First-principles data

Cu2NiO2 in P-3m1 by HSE06 → density of states within about 0.2 eV of the Fermi level 0.269 states/eV per atom, spin polarisation near the Fermi level 79.94 %, largest spin moment on one atom 1.660 μB
ruthenium(III) oxide in Immm by PBEsol → density of states within about 0.2 eV of the Fermi level 0.834 states/eV per atom, Drude plasma energy (mean over directions) 3.173 eV, resistivity times mean free path, ρλ (mean over directions) 12.60 10⁻¹⁶ Ω m²
HfZrTa2Si2 in Cm by r2SCAN → density of states within about 0.2 eV of the Fermi level 0.507 states/eV per atom, Drude plasma energy (mean over directions) 3.962 eV, resistivity times mean free path, ρλ (mean over directions) 14.59 10⁻¹⁶ Ω m²
TaNiCu2 in P4/mmm by PBEsol → density of states within about 0.2 eV of the Fermi level 0.680 states/eV per atom, mean Fermi velocity 3.227 10⁵ m/s, Drude plasma energy (mean over directions) 4.880 eV, Drude plasma energy (in the basal plane) 5.318 eV, Drude plasma energy (along c) 3.857 eV, resistivity times mean free path, ρλ (mean over directions) 9.412 10⁻¹⁶ Ω m²
BaPdCuGa in R3m, +1.5% biaxial strain in the (0001) plane by AM05 → density of states within about 0.2 eV of the Fermi level 0.608 states/eV per atom, mean Fermi velocity 4.949 10⁵ m/s, energy relative to the unstrained cell 4.983 meV/atom, mean in-plane stress, positive in tension 2.418 GPa
ZnIr2Ga in Fm-3m, at the lattice parameters of ZnCo2Ga by HSE06 → density of states within about 0.2 eV of the Fermi level 0.145 states/eV per atom
CdTiTa in P4/nmm by TPSS → density of states within about 0.2 eV of the Fermi level 0.767 states/eV per atom
titanium monosulfide in P-6m2 by HSE06 → density of states within about 0.2 eV of the Fermi level 0.104 states/eV per atom
Ti2SiSn in I-4m2, at the lattice parameters of Ti2AlSn by r2SCAN → density of states within about 0.2 eV of the Fermi level 0.815 states/eV per atom, mean Fermi velocity 3.067 10⁵ m/s, Drude plasma energy (mean over directions) 3.901 eV, Drude plasma energy (in the basal plane) 3.668 eV, Drude plasma energy (along c) 4.328 eV, resistivity times mean free path, ρλ (mean over directions) 13.17 10⁻¹⁶ Ω m²
Mg2La2Pd in I4/mmm, under biaxial strain of -1.5% in the (001) plane by HSE06 → density of states within about 0.2 eV of the Fermi level 0.700 states/eV per atom, mean in-plane stress, positive in tension -1.003 GPa
LaAu2Zn2 in I4/mmm, +0.5% axial strain in the [001] direction by vdW-DF-cx → density of states within about 0.2 eV of the Fermi level 0.564 states/eV per atom
Y2NS in R3m by r2SCAN → density of states within about 0.2 eV of the Fermi level 0.457 states/eV per atom, mean Fermi velocity 3.707 10⁵ m/s, Drude plasma energy (mean over directions) 3.286 eV, Drude plasma energy (in the basal plane) 3.823 eV, Drude plasma energy (along c) 1.779 eV, resistivity times mean free path, ρλ (mean over directions) 18.85 10⁻¹⁶ Ω m²
Mn4Al3Ge in P4/mmm by PBEsol → density of states within about 0.2 eV of the Fermi level 0.881 states/eV per atom, spin polarisation near the Fermi level -77.27 %, shear modulus (Hill average) 69.05 GPa, Young's modulus (Hill average) 182.7 GPa, elastic constant C11 237.0 GPa, elastic constant C12 145.5 GPa
CuAl in Pnma, at the lattice parameters of AuAl by HSE06 → density of states within about 0.2 eV of the Fermi level 0.288 states/eV per atom
Sr3CuAg2As3 in R32, -3% biaxial strain in the (10-10) plane, other dimensions held by HSE06 → density of states within about 0.2 eV of the Fermi level 0.060 states/eV per atom, energy relative to the unstrained cell 18.89 meV/atom, mean in-plane stress, positive in tension -4.422 GPa
LaZrPd2 in P4/mmm by HSE06 → density of states within about 0.2 eV of the Fermi level 0.681 states/eV per atom